Within r2SCAN, monoclinic Mg4IrBi (#15) is found to have an ε_2^inter(0.5 eV) of 36, an ε_2^inter(0.75 eV) of 22, an ε_2^inter(1 eV) of 18, an ε_2^inter(1.25 eV) of 15, an ε_2^inter(1.5 eV) of 19 and an ε_2^inter(2 eV) of 15.
Within r2SCAN, hexagonal tungsten tetraboride (WB4) (#194) is found to have a g(E_F) of 0.089 per eV per atom.
orthorhombic cesium tetrathioantimonate (Cs3SbS4) (#62) was studied in r2SCAN+rVV10, where its V_zz(Sb) equals -2.15 ×10²¹ V/m², its asymmetry parameter of the electric field gradient at Sb equals 0.77, its Sb quadrupolar coupling constant C_Q (absolute value) equals 28.2 MHz and its max. NQR freq. (Sb) equals 7.75 MHz.
orthorhombic Cr2O3F (#74) was studied in r2SCAN+U, where its ε_2^inter(0.5 eV) equals 8.7, its ε_2^inter(0.75 eV) equals 3.9, its ε_2^inter(1 eV) equals 3.6, its ε_2^inter(1.25 eV) equals 4.1, its ε_2^inter(1.5 eV) equals 2.7 and its ε_2^inter(2 eV) equals 1.5.